First-principles data

Within PBEsol, Al2PtIrMg4 in No. 187 is found to have a ΔE_f of -0.59 eV atom⁻¹.
Within r²SCAN+rVV10, an isolated sheet of low-temperature CrI3 (1-layer) is found to have an electron affinity of 4.59 eV.
Within HSE06, Ga5IrSc3(10-10) surface in No. 189 (17.1 Å thick film) (remark: doubtful: it includes the strain energy of another functional's geometry) is found to have a surface energy per unit area of 1.65 J/m².
Within r²SCAN+SOC, the (010) surface of Ag2Al in P21/m (6.0 Å film) (remark: doubtful: it includes the strain energy of another functional's geometry) is found to have a surface energy per unit area of 1.03 J/m².
Within PBEsol, Te substituting for S (6-fold site) in Nb3S4 in P63/m (1 in 16) is found to have an electronic DOS in a window of about ±0.4 eV centered on the Fermi energy of 0.421 states/eV per atom.
Within r2SCAN, a slab model of the (110) surface of CuNiCoTi (thickness ≈ 8 Å) is found to have a net spin moment of 0.17 μ_B/atom.
Within PBEsol, Bi3Ca3As2PSeS2 in No. 1 is found to have a ΔE_f of -0.92 eV atom⁻¹.
Within r²SCAN+D3(BJ), a Re-for-Ge substitution in Zr3GeO8 in No. 121 (site fraction 1/4) is found to have a total magnetic moment per cell of 1 μB.
Within RS-DDH, the neutral Br vacancy (3-fold site) in SrClBr in No. 6 (simulation box of 24 atoms) is found to have a calculated largest gap near E_F of 4.270 eV, a calculated gap between the highest occupied and lowest unoccupied levels of 2.280 eV, a total magnetic moment per cell of 1 μB and a highest spin magnetic moment among all atomic sites of 0.039 μB.
InPt2Pr2(1 0 0) surface in No. 127 (7.7 Å thick film) was studied in PET-OMat-S (machine-learned potential), where its surface energy per unit area equals 1.06 J/m².
The neutral S vacancy (site 2 of 2) in In6TeS2Se3 in No. 8 (pure-element reservoirs, 36-atom supercell) was studied in rVV10, where its defect formation energy equals 2.45 eV.
Al3InAsSb3 in No. 6 was studied in HSE06, where its calculated largest gap near E_F equals 0.843 eV and its calculated gap between the highest occupied and lowest unoccupied levels equals 0.843 eV.
CuZrHf4(1 0 1) surface in No. 123 (12.1 Å thick film) was studied in PBEsol, where its calculated bandgap energy equals 0.00 eV.
Within HSE06, an Au-for-Si substitution in zincblende Si0.5Ge0.5 (doped with 25% gold) is found to have a calculated gap between the highest occupied and lowest unoccupied levels of 0.000 eV.
An Ag-for-Mg substitution (site 1 of 2) in ordered Mg0.5Cd0.5Te in No. 160 (site fraction 1/8) was studied in HSE06 (remark: doubtful: it includes the strain energy of another functional's geometry), where its substitution energy E_sub equals 2.74 eV.
Within HSE03, ZnCd2SeTe2(0 1 0) surface in No. 8 (4.4 Å thick film) is found to have a calculated lowest direct band-gap energy E_dir of 2.708 eV.